DFT results

According to transition-state theory on rev-vdW-DF2//r2SCAN+rVV10, the etch step (*Si)(*SiH)2SiH + HCl(g) → (*SiH)2SiHCl + *SiH (HCl breaking the Si-Si back bond) on Si(110), with one H on each top Si atom (1.25 nm² cell) (remark: r2SCAN+rVV10 missed its lab check on barriers) has a base-10 logarithm of the reaction rate in s⁻¹ per unoccupied site, starting from the gaseous reactant at 1 Torr and 25 °C of -28.2, a base-10 logarithm of the reaction rate in s⁻¹ per unoccupied site, starting from the gaseous reactant at 1 Torr and 250 °C of -14.8, a base-10 logarithm of the reaction rate in s⁻¹ per unoccupied site, starting from the gaseous reactant at 1 Torr and 600 °C of -7.5 and a decadic logarithm of the barrier-crossing rate constant in s⁻¹ from the adsorbed state at 25 °C of -21.7.